1. β-Si3N4(0001) with 6.0 NH2 and 6.0 NH per nm², band of the N-H stretch of weakly hydrogen-bonded NH2 bonded to Hf and Si (the lower in wavenumber of 2 such; one mode per cell) at the reacting site after the step N-H* + HfBr4 → N-HfBr3* + HBr, 1.5 nm² cell: DFT (PBEsol) (remark: not checked against measurements; the product may have lower forms; rough, from few k-points) I_IR per cell (in-plane, x + y) 68 km/mol